{"compound": "O4 Sr2 W1", "space_group": "#139", "method": "DFT-PBEsol", "average DOS within approximately ±0.2 eV of the Fermi level [states/eV per atom]": 0.333, "Hill shear modulus [GPa]": 71.59, "E_Hill [GPa]": 186.4, "c11 [GPa]": 347.4, "c12 [GPa]": 66.70, "c13 [GPa]": 86.84}